Computed values

Formula & Symmetry & Theory & Result \\
\hline
cubic LuIrCoIn & F$\bar{4}$3m, cubic & HSE06 & volume 16.8 Å³/atom \\
hexagonal Mg$_{2}$PtZn & P6$_{3}$/mmc, hexagonal & r2SCAN-L & density of states within about 0.2 eV of the Fermi level 0.440 states/eV per atom \\